Within r2SCAN with half a core hole, the O atom (of those within 4 Å) whose 1s level changes most at an O vacancy (charge +2) in low-density a-InGaZnO4 model with ρ = 4.75 g·cm⁻³ (remark: such values missed their lab check; a learned potential made the glass; some sites aren't minima in HSE06; some sites include a lasting rearrangement of the glass) is found to have an O K-edge onset shift relative to the same atom without the defect, averaged over 36 sites of -0.15 eV, an edge-onset shift ΔE in the O K-edge absorption spectrum versus the same atom in the defect-free host, lowest of 36 sites of -1.02 eV, a shift of the O K-edge absorption threshold with respect to the same atom in the absence of the defect, maximum across 36 sites of 0.82 eV, a 1σ scatter of the energy shift of the O K-edge XAS onset over 36 sites of 0.49 eV, a shift in the O K-edge absorption threshold from that of the same atom with no defect, average of the 3 sites with bonds to 2 gallium and 1 zinc atoms of 0.24 eV and a shift in the O K-edge absorption threshold from that of the same atom with no defect, average of the 5 sites with bonds to 2 indium and 1 gallium atoms of -0.43 eV.
Within LAK with a full core hole on r2SCAN geometries, an O atom (neighbours Ga at 1.86 Å (which has 4 O), Zn at 1.92 Å (4 O), In at 2.15 Å (5 O); 2.91 Å from the defect) at an O vacancy (charge 0; the missing O was bonded to 3 In; nearest metals In at 1.7 Å, In at 2.0 Å, In at 2.3 Å, Ga at 3.0 Å and Ga at 3.5 Å) in a-InGaZnO (In:Ga:Zn = 3:2:1) (remark: such values missed their lab check; a learned potential made the glass) is found to have an oxygen K-edge absorption threshold shift ΔE relative to the same atom in the absence of the defect of -0.46 eV and an E_centroid(with defect) − E_centroid(without defect) for the same atom's O K-edge absorption of 0.12 eV.